DFT results

r2SCAN gives amorphous Pb10Te90 oxide (remark: a learned potential made the glass) a static dielectric constant of 25.1.